Computed values

Calculations on HS⁻ in water (singlet; ligand, in any protonation state: sulfide) with B3LYP-D4/C-PCM with no outer waters yield a S–H bond length for the most positively charged H of 1.350 Å and a zero-point energy (ZPE) of 15.7 kJ mol⁻¹.